DFT results

Calculations on the NH-covered Si-terminated C49-TiSi$_2$(021) surface (cell axes a < c < b) (supercell area of 1.36 nm²) with RPBE//rev-vdW-DF2 (remark: not checked against measurements; the surface itself rearranges; a forced packing, past saturation) yield an E$_{form}$ per adsorbate (mean, 16.2 nm⁻², reference states NH$_3$(g), H$_2$(g)) of 0.25 eV.
With RPBE//rev-vdW-DF2, we obtain for atomic Cl adsorbed on Ni-terminated δ-Ni$_2$Si(100) (axes b < a < c) (supercell area of 1.05 nm²) (remark: not checked against measurements; the surface itself rearranges) a mean formation energy per adsorbate at 9.6 per nm², against Cl$_2$(g) of -1.11 eV.
With r²SCAN+rVV10//rev-vdW-DF2, we obtain for a layer of Me-amd* on Co(0001) (1.33 nm² cell, Me-amd: N,N'-dimethylacetamidinate) (remark: not checked against measurements; a forced packing, past saturation; its magnetic state may differ from rev-vdW-DF2's) a mean energy of formation per adspecies at a surface density of 4.5 nm⁻², relative to CH$_4$(g), NH$_3$(g) and H$_2$(g) of 4.46 eV.
With r²SCAN+rVV10//rev-vdW-DF2, we obtain for adsorbed OH on Si-terminated IrSi(011), with lattice axes ordered b < a < c (supercell area of 1.57 nm²) (remark: not checked against measurements; may be far too high, as forms that rebuild the surface were set aside) an E$_{form}$ per adsorbate (mean, 6.4 nm⁻², reference states H$_2$O(g), H$_2$(g)) of -1.21 eV.
Calculations on W(110) slab with a (CH$_3$)$_3$CN adsorbate layer (supercell area of 1.14 nm²) with r²SCAN+rVV10//rev-vdW-DF2 (remark: not checked against measurements) yield a mean energy of formation per adspecies at a surface density of 0.9 nm⁻², relative to CH$_4$(g), NH$_3$(g) and H$_2$(g) of 0.69 eV, a mean energy of formation per adspecies at a surface density of 1.8 nm⁻², relative to CH$_4$(g), NH$_3$(g) and H$_2$(g) of 0.71 eV, a mean energy of formation per adspecies at a surface density of 2.6 nm⁻², relative to CH$_4$(g), NH$_3$(g) and H$_2$(g) of 0.80 eV and a mean energy of formation per adspecies at a surface density of 3.5 nm⁻², relative to CH$_4$(g), NH$_3$(g) and H$_2$(g) of 0.85 eV.
With RPBE//rev-vdW-DF2, we obtain for Mo(110) slab with a N(CH$_3$)$_2$ adsorbate layer (supercell area of 1.12 nm²) (remark: the surface itself rearranges; a forced packing, past saturation) a mean energy of formation per adspecies at a surface density of 7.1 nm⁻², relative to CH$_4$(g), NH$_3$(g) and H$_2$(g) of 3.75 eV.
Calculations on an adlayer of TaCp on N-terminated ε-TaN(10-11) (supercell area of 1.96 nm²) with RPBE//rev-vdW-DF2 (remark: not checked against measurements) yield an adsorbate formation energy averaged over the layer, 3.6 nm⁻², with chemical potentials set by Ta(s), CH$_4$(g) and H$_2$(g) of 5.86 eV and an adsorbate formation energy averaged over the layer, 4.1 nm⁻², with chemical potentials set by Ta(s), CH$_4$(g) and H$_2$(g) of 6.10 eV.
Calculations on an adlayer of Me-amd on Al-terminated RuAl(100) (1.61 nm² cell, Me-amd: N,N'-dimethylacetamidinate) with optB88-vdW//rev-vdW-DF2 (remark: not checked against measurements; at best metastable in rev-vdW-DF2; a forced packing, past saturation) yield a mean energy of formation per adspecies at a surface density of 5.0 nm⁻², relative to CH$_4$(g), NH$_3$(g) and H$_2$(g) of 3.46 eV.
With RPBE//rev-vdW-DF2, we obtain for an adlayer of atomic N on Co/Si-terminated CoSi2(110) (1.21 nm² cell) (remark: not checked against measurements; the surface itself rearranges; may be far too high, as forms that rebuild the surface were set aside) a mean formation energy per adsorbate at 14.0 per nm², against N$_2$(g) of -0.02 eV and a mean formation energy per adsorbate at 14.8 per nm², against N$_2$(g) of -0.01 eV.
Calculations on an adlayer of atomic N on Mo/N-terminated β-Mo2N(001) (1.08 nm² cell) with optB88-vdW//rev-vdW-DF2 (remark: not checked against measurements) yield a mean formation energy per adsorbate at 0.9 per nm², against N$_2$(g) of -1.27 eV, a mean formation energy per adsorbate at 5.6 per nm², against N$_2$(g) of -1.40 eV, a mean formation energy per adsorbate at 11.1 per nm², against N$_2$(g) of -0.95 eV, a mean formation energy per adsorbate at 12.0 per nm², against N$_2$(g) of -0.83 eV, a mean formation energy per adsorbate at 13.0 per nm², against N$_2$(g) of -0.72 eV and a mean formation energy per adsorbate at 14.8 per nm², against N$_2$(g) of -0.53 eV.
With rev-vdW-DF2, we obtain for an adlayer of atomic N on Si-terminated MnP-type RhSi(011) (axes b < a < c) (1.58 nm² cell) (remark: not checked against measurements; the surface itself rearranges; at best metastable in rev-vdW-DF2; lies above a mixture of thinner and denser layers in rev-vdW-DF2; the program warned about an electronic state) a mean formation energy per adsorbate at 13.3 per nm², against N$_2$(g) of 0.69 eV.
Calculations on an adlayer of atomic N on Hf/N-terminated HfN(100) (1.03 nm² cell) with RPBE//rev-vdW-DF2 (remark: not checked against measurements; the program warned about an electronic state) yield a mean formation energy per adsorbate at 1.0 per nm², against N$_2$(g) of 0.61 eV.
With RPBE//rev-vdW-DF2, we obtain for an adlayer of CHC on Al-terminated γ-TiAl(110) (1.37 nm² cell) (remark: not checked against measurements; the surface itself rearranges; at best metastable in rev-vdW-DF2) an E$_{form}$ per adsorbate (mean, 11.7 nm⁻², reference states CH$_4$(g), H$_2$(g)) of 3.81 eV.
Calculations on an adlayer of RuCp on Ru/Si-terminated CsCl-type RuSi(110) (1.7 nm² cell) with RPBE//rev-vdW-DF2 (remark: not checked against measurements) yield an adsorbate formation energy averaged over the layer, 0.6 nm⁻², with chemical potentials set by Ru(s), CH$_4$(g) and H$_2$(g) of 6.53 eV, an adsorbate formation energy averaged over the layer, 1.2 nm⁻², with chemical potentials set by Ru(s), CH$_4$(g) and H$_2$(g) of 6.61 eV, an adsorbate formation energy averaged over the layer, 1.8 nm⁻², with chemical potentials set by Ru(s), CH$_4$(g) and H$_2$(g) of 6.66 eV, an adsorbate formation energy averaged over the layer, 2.4 nm⁻², with chemical potentials set by Ru(s), CH$_4$(g) and H$_2$(g) of 6.74 eV, an adsorbate formation energy averaged over the layer, 2.9 nm⁻², with chemical potentials set by Ru(s), CH$_4$(g) and H$_2$(g) of 6.93 eV and an adsorbate formation energy averaged over the layer, 3.5 nm⁻², with chemical potentials set by Ru(s), CH$_4$(g) and H$_2$(g) of 7.19 eV.
Calculations on an adlayer of MoCp on Mo/Si-terminated tetragonal MoSi2(110) (supercell area of 1.25 nm²) with optB88-vdW//rev-vdW-DF2 (remark: not checked against measurements; the surface itself rearranges) yield an adsorbate formation energy averaged over the layer, 3.2 nm⁻², with chemical potentials set by Mo(s), CH$_4$(g) and H$_2$(g) of 4.67 eV.
With optB88-vdW//rev-vdW-DF2, we obtain for the CHC adlayer on the Si-terminated HfSi(210) surface (b < c < a) (supercell area of 1.07 nm²) (remark: not checked against measurements) an E$_{form}$ per adsorbate (mean, 0.9 nm⁻², reference states CH$_4$(g), H$_2$(g)) of 2.89 eV, an E$_{form}$ per adsorbate (mean, 1.9 nm⁻², reference states CH$_4$(g), H$_2$(g)) of 2.91 eV, an E$_{form}$ per adsorbate (mean, 2.8 nm⁻², reference states CH$_4$(g), H$_2$(g)) of 2.88 eV, an E$_{form}$ per adsorbate (mean, 3.7 nm⁻², reference states CH$_4$(g), H$_2$(g)) of 2.91 eV, an E$_{form}$ per adsorbate (mean, 4.7 nm⁻², reference states CH$_4$(g), H$_2$(g)) of 3.05 eV and an E$_{form}$ per adsorbate (mean, 5.6 nm⁻², reference states CH$_4$(g), H$_2$(g)) of 3.11 eV.
With RPBE//rev-vdW-DF2, we obtain for the NH$_2$ adlayer on the Ni/Si-terminated NiSi(010) surface (b < a < c) (supercell area of 1.16 nm²) (remark: not checked against measurements; the surface itself rearranges; at best metastable in rev-vdW-DF2; lies above a mixture of thinner and denser layers in rev-vdW-DF2) an E$_{form}$ per adsorbate (mean, 10.4 nm⁻², reference states NH$_3$(g), H$_2$(g)) of 0.09 eV.
Calculations on a Cp overlayer on the (111) face of rhodium (supercell area of 1.01 nm²) with RPBE//rev-vdW-DF2 (remark: not checked against measurements) yield an E$_{form}$ per adsorbate (mean, 1.0 nm⁻², reference states CH$_4$(g), H$_2$(g)) of 5.54 eV, an E$_{form}$ per adsorbate (mean, 2.0 nm⁻², reference states CH$_4$(g), H$_2$(g)) of 5.71 eV, an E$_{form}$ per adsorbate (mean, 3.0 nm⁻², reference states CH$_4$(g), H$_2$(g)) of 5.97 eV and an E$_{form}$ per adsorbate (mean, 4.0 nm⁻², reference states CH$_4$(g), H$_2$(g)) of 6.62 eV.
With optB88-vdW//rev-vdW-DF2, we obtain for atomic bromine adsorbed as a layer on N/Ti-terminated TiN(100) (supercell area of 1.07 nm²) (remark: not checked against measurements) a mean formation energy per adsorbate at 7.5 per nm², against Br$_2$(g) of -1.87 eV, a mean formation energy per adsorbate at 8.4 per nm², against Br$_2$(g) of -1.76 eV, a mean formation energy per adsorbate at 9.3 per nm², against Br$_2$(g) of -1.57 eV and a mean formation energy per adsorbate at 11.2 per nm², against Br$_2$(g) of -1.28 eV.
Calculations on an adlayer of CuCp on Cu(111) (supercell area of 0.9 nm²) with RPBE//rev-vdW-DF2 (remark: not checked against measurements; lies above a mixture of thinner and denser layers in rev-vdW-DF2) yield an adsorbate formation energy averaged over the layer, 2.2 nm⁻², with chemical potentials set by Cu(s), CH$_4$(g) and H$_2$(g) of 7.18 eV.
With RPBE//rev-vdW-DF2, we obtain for EtCp-covered NiAl(110) with Al/Ni termination (supercell area of 0.94 nm²) (remark: not checked against measurements) an E$_{form}$ per adsorbate (mean, 1.1 nm⁻², reference states CH$_4$(g), H$_2$(g)) of 8.69 eV, an E$_{form}$ per adsorbate (mean, 2.1 nm⁻², reference states CH$_4$(g), H$_2$(g)) of 8.87 eV, an E$_{form}$ per adsorbate (mean, 3.2 nm⁻², reference states CH$_4$(g), H$_2$(g)) of 9.07 eV and an E$_{form}$ per adsorbate (mean, 4.3 nm⁻², reference states CH$_4$(g), H$_2$(g)) of 9.23 eV.
Calculations on an adlayer of Me-amd on Ru(0001) (1.02 nm² cell, Me-amd: N,N'-dimethylacetamidinate) with optB88-vdW//rev-vdW-DF2 (remark: not checked against measurements) yield a mean energy of formation per adspecies at a surface density of 1.0 nm⁻², relative to CH$_4$(g), NH$_3$(g) and H$_2$(g) of 2.47 eV, a mean energy of formation per adspecies at a surface density of 2.0 nm⁻², relative to CH$_4$(g), NH$_3$(g) and H$_2$(g) of 2.60 eV, a mean energy of formation per adspecies at a surface density of 2.9 nm⁻², relative to CH$_4$(g), NH$_3$(g) and H$_2$(g) of 2.69 eV and a mean energy of formation per adspecies at a surface density of 3.9 nm⁻², relative to CH$_4$(g), NH$_3$(g) and H$_2$(g) of 2.92 eV.
With optB88-vdW//rev-vdW-DF2, we obtain for OH(ads) on RhAl(110), mixed Al–Rh termination (supercell area of 1.01 nm²) (remark: not checked against measurements; the surface itself rearranges; may be far too high, as forms that rebuild the surface were set aside) an E$_{form}$ per adsorbate (mean, 15.8 nm⁻², reference states H$_2$O(g), H$_2$(g)) of -0.76 eV.
Calculations on an adsorbate layer of N(CH$_3$)$_2$ on NbSi$_2$(10-12) with Si termination (supercell area of 1.53 nm²) with optB88-vdW//rev-vdW-DF2 (remark: not checked against measurements; the surface itself rearranges) yield a mean energy of formation per adspecies at a surface density of 4.6 nm⁻², relative to CH$_4$(g), NH$_3$(g) and H$_2$(g) of 0.97 eV, a mean energy of formation per adspecies at a surface density of 5.2 nm⁻², relative to CH$_4$(g), NH$_3$(g) and H$_2$(g) of 1.14 eV and a mean energy of formation per adspecies at a surface density of 5.9 nm⁻², relative to CH$_4$(g), NH$_3$(g) and H$_2$(g) of 1.34 eV.
Calculations on an adlayer of CN on Ir(211) (1.09 nm² cell) with optB88-vdW//rev-vdW-DF2 (remark: the surface itself rearranges) yield a mean energy of formation per adspecies at a surface density of 14.6 nm⁻², relative to CH$_4$(g), NH$_3$(g) and H$_2$(g) of 2.95 eV.
Calculations on an adlayer of Me-amd on Al/Co-terminated CoAl(110) (1.6 nm² cell, Me-amd: N,N'-dimethylacetamidinate) with optB88-vdW//rev-vdW-DF2 (remark: not checked against measurements; the surface itself rearranges; a forced packing, past saturation; the program warned about an electronic state) yield a mean energy of formation per adspecies at a surface density of 4.4 nm⁻², relative to CH$_4$(g), NH$_3$(g) and H$_2$(g) of 3.74 eV.
Calculations on a layer of adsorbed OH on Si-terminated ZrSi$_2$(021) (lattice parameters c < a < b) (supercell area of 0.92 nm²) with rev-vdW-DF2 (remark: not checked against measurements; the surface itself rearranges; at best metastable in rev-vdW-DF2; may be far too high, as forms that rebuild the surface were set aside) yield an E$_{form}$ per adsorbate (mean, 17.5 nm⁻², reference states H$_2$O(g), H$_2$(g)) of -1.01 eV.
Calculations on an adlayer of SiF on Si-terminated TiSi(210) (axes b < c < a) (0.97 nm² cell) with rev-vdW-DF2 (remark: not checked against measurements; lies above a mixture of thinner and denser layers in rev-vdW-DF2) yield a mean energy of formation per adspecies at a surface density of 4.1 nm⁻², relative to HF(g), SiH$_4$(g) and H$_2$(g) of -1.48 eV.
With RPBE//rev-vdW-DF2, we obtain for adsorbed layer of Cl atoms on Si-terminated Mo$_3$Si(110) (supercell area of 1.35 nm²) (remark: not checked against measurements) a mean formation energy per adsorbate at 0.7 per nm², against Cl$_2$(g) of -1.58 eV, a mean formation energy per adsorbate at 3.0 per nm², against Cl$_2$(g) of -1.57 eV, a mean formation energy per adsorbate at 4.4 per nm², against Cl$_2$(g) of -1.55 eV, a mean formation energy per adsorbate at 5.9 per nm², against Cl$_2$(g) of -1.55 eV, a mean formation energy per adsorbate at 7.4 per nm², against Cl$_2$(g) of -1.51 eV and a mean formation energy per adsorbate at 8.9 per nm², against Cl$_2$(g) of -1.39 eV.
Calculations on an adlayer of acac on Si-terminated PtSi(011) (axes b < a < c) (1.58 nm² cell, acac: acetylacetonate) with rev-vdW-DF2 (remark: not checked against measurements) yield a mean energy of formation per adspecies at a surface density of 0.6 nm⁻², relative to CH$_4$(g), H$_2$O(g) and H$_2$(g) of 3.37 eV, a mean energy of formation per adspecies at a surface density of 1.3 nm⁻², relative to CH$_4$(g), H$_2$O(g) and H$_2$(g) of 3.39 eV, a mean energy of formation per adspecies at a surface density of 1.9 nm⁻², relative to CH$_4$(g), H$_2$O(g) and H$_2$(g) of 3.42 eV, a mean energy of formation per adspecies at a surface density of 3.8 nm⁻², relative to CH$_4$(g), H$_2$O(g) and H$_2$(g) of 3.87 eV and a mean energy of formation per adspecies at a surface density of 4.4 nm⁻², relative to CH$_4$(g), H$_2$O(g) and H$_2$(g) of 4.12 eV.
Calculations on the CN overlayer on ScSi(010) (mixed Sc/Si termination, c < a < b) (supercell area of 1.16 nm²) with r²SCAN+rVV10//rev-vdW-DF2 (remark: not checked against measurements; the surface itself rearranges; may be far too high, as forms that rebuild the surface were set aside) yield a mean energy of formation per adspecies at a surface density of 8.6 nm⁻², relative to CH$_4$(g), NH$_3$(g) and H$_2$(g) of 2.39 eV, a mean energy of formation per adspecies at a surface density of 9.5 nm⁻², relative to CH$_4$(g), NH$_3$(g) and H$_2$(g) of 2.52 eV and a mean energy of formation per adspecies at a surface density of 10.3 nm⁻², relative to CH$_4$(g), NH$_3$(g) and H$_2$(g) of 2.77 eV.
Calculations on adsorbed layer of Ta atoms on Si-terminated TaSi$_2$(10-12) (supercell area of 1.53 nm²) with optB88-vdW//rev-vdW-DF2 (remark: not checked against measurements; the surface itself rearranges; lies above a mixture of thinner and denser layers in rev-vdW-DF2; may be far too high, as forms that rebuild the surface were set aside) yield an E$_f$ per adsorbate at 5.9 nm⁻² (average, referenced to bulk Ta) of 0.37 eV, an E$_f$ per adsorbate at 9.8 nm⁻² (average, referenced to bulk Ta) of 0.55 eV and an E$_f$ per adsorbate at 15.7 nm⁻² (average, referenced to bulk Ta) of 0.38 eV.